First-principles data

DFT-PBEsol predicts that Ag3Fe3O4 in R-3m, no. 166 (with the lattice vectors of Ag3Au3O4) has a lowest optical phonon frequency at Γ (imaginary shown as negative) of 36.90 1/cm.
DFT-PBEsol predicts that LuSe8V2Y in I-4, no. 82 (+0.75% biaxial strain parallel to (001)) has a lowest optical phonon frequency at Γ (imaginary shown as negative) of 27.37 1/cm.
DFT-PBEsol predicts that magnesium orthovanadate (Mg3V2O8) in Cmce, no. 64 (+2.4% [001] uniaxial strain) has a lowest optical phonon frequency at Γ (imaginary shown as negative) of 134.3 1/cm, an average ε_∞ of 3.791 and a static refractive index n(0) averaged over directions of 1.947.
DFT (r2SCAN) predicts that AgBa2O3 in Immm, no. 71 has a lowest optical phonon frequency at Γ (imaginary shown as negative) of 83.61 1/cm.
DFT (r2SCAN) predicts that AlBN2 in R3m, no. 160 (+1% biaxial strain parallel to (0001)) has a lowest optical phonon frequency at Γ (imaginary shown as negative) of 316.5 1/cm.
MACE-MPA-0 (machine-learned potential) gives Hg2Sn2As3Sb in C2 a lowest optical phonon frequency at Γ (imaginary shown as negative) of 13.79 1/cm.
SevenNet-l3i5 (machine-learned potential) gives Ge6SSe2Te3 in C2, no. 5 a lowest optical phonon frequency at Γ (imaginary shown as negative) of -41.38 1/cm.
DFT (r2SCAN) predicts that Pd3W in I4/mmm, no. 139 (ε = +2% along [110], all other strain components zero) has a lowest optical phonon frequency at Γ (imaginary shown as negative) of 102.3 1/cm.
DFT (r2SCAN) predicts that cubic AlH6K2Li (+0.8% biaxial strain parallel to (001)) has a lowest optical phonon frequency at Γ (imaginary shown as negative) of 151.3 1/cm, an average ε_∞ of 3.255, a static refractive index n(0) averaged over directions of 1.804 and a birefringence Δn (n_e − n_o) of -0.007.
DFT-PBEsol gives Co4NbNi in F-43m, no. 216 a lowest optical phonon frequency at Γ (imaginary shown as negative) of 80.08 1/cm.
DFT (r2SCAN) predicts that AsB4PSb2 in Pmm2, no. 25 (6 GPa) has a lowest optical phonon frequency at Γ (imaginary shown as negative) of 113.4 1/cm, a directionally averaged lattice thermal conductivity κ_L at room temperature of 178.2 W/(m K) and a mean κ_lat of the monoisotopic crystal at room temperature of 217.8 W/(m K).
HISS gives Ni3Sb in Pm-3m, no. 221 a lowest optical phonon frequency at Γ (imaginary shown as negative) of 157.3 1/cm.
DFT (r2SCAN) predicts that AlAs6Ga5 in P31m, no. 157 has a lowest optical phonon frequency at Γ (imaginary shown as negative) of 63.02 1/cm, a directionally averaged lattice thermal conductivity κ_L at room temperature of 31.33 W/(m K), a phonon thermal conductivity perpendicular to the c-axis at room temperature of 31.03 W/(m K), a c-axis component of the lattice thermal conductivity tensor at room temperature of 31.94 W/(m K) and a mean κ_lat of the monoisotopic crystal at room temperature of 31.86 W/(m K).
hybrid DFT (HSE06) gives ordered In0.6Ga0.4P0.8Sb0.2 in Cm, no. 8 (applied [100]–[010] shear of +1.5%) a lowest optical phonon frequency at Γ (imaginary shown as negative) of 60.72 1/cm.
MACE-MPA-0 (machine-learned potential) gives InOSe2Y in P4/nmm, no. 129 a lowest optical phonon frequency at Γ (imaginary shown as negative) of 27.33 1/cm.
DFT-PBEsol gives Cs2H4Mg in I4/mmm, no. 139 (-0.8% [100] uniaxial strain) a lowest optical phonon frequency at Γ (imaginary shown as negative) of 62.58 1/cm.